DFT results

compound & space group & system & method & result \\
\hline
Gd7LuNi8O16 & P-1 & - & HSE & calculated band gap 2.65 eV \\
Sc2RhIn & No. 123 & (110)-oriented surface & RPBE & adsorption energy of O by RPBE -2.291 eV \\
Nb3N2 & No. 71 & - & r2SCAN+rVV10 & mean surface energy of the equilibrium shape 2.15 J/m²; share of the equilibrium shape on its main form of face 63 %; flatness of the equilibrium shape 1.02; elongation of the equilibrium shape 1.16; sphericity of the equilibrium shape 0.85; formation energy of a 5 nm particle -0.901 eV per atom \\
Cu3Ag & No. 129 & no spin & r²SCAN & density 9.58 g/cm³; cohesive energy 3.58 eV/atom; states at Fermi level 0.291 per eV per atom \\
Mn2Fe3Al4 & No. 12 & (110)-oriented surface & r²SCAN & work function 4.70 eV \\
MgV64Si31C32 & P-6m2 & - & GGA-PBEsol & volume 11.0 Å³ per atom \\
NaLiS & No. 129 & - & r2SCAN+rVV10 & volume 17.2 Å³ per atom \\
YWN2 & P-1 & (111) surface & r²SCAN & surface energy 1.34 J/m² \\
Lu3TaO7 & No. 20 & - & r²SCAN & shear modulus 91 GPa; Young's modulus 230 GPa \\
TcAl2 & No. 139 & - & r²SCAN & formation energy -0.46 eV per atom \\
M'-GdTaO4 & - & (11-1)-oriented surface & r²SCAN & surface energy 0.92 J/m² \\
Rh5CdGa4 & P4/mmm & (001) surface & r²SCAN & work function 4.01 eV \\
Tl2Te3 & No. 9 & neutral Tl-site vacancy (V_Tl), Tl-rich & r2SCAN+rVV10 & formation energy 0.95 eV \\
MgV2Ru3 & P4/mmm & - & r²SCAN & net magnetic moment 0.00 μB per atom \\
pyrite-type OsS2 & No. 205 & (100)-oriented surface & r2SCAN+rVV10 & surface energy 1.80 J/m² \\
Sc6O & No. 162 & - & r²SCAN & largest atomic moment 0.19 μB; magnetisation 0.00 T; size of the spin polarisation at Fermi level 0.00 %; lead of parallel spins over the best other order -4 meV per magnetic atom \\